Calculated properties

With r²SCAN, we obtain for sphalerite-type Al₀.₇₅Sc₀.₂₅N with Mg and Hf occupying 8.33% and 8.33% of the cation sublattice, respectively (fully relaxed, single Al₂₈Sc₁₂Hf₄Mg₄N₄₈ SQS) (remark: not checked against measurements) an energy referenced to the wurtzite polymorph of 119.0 meV per formula unit.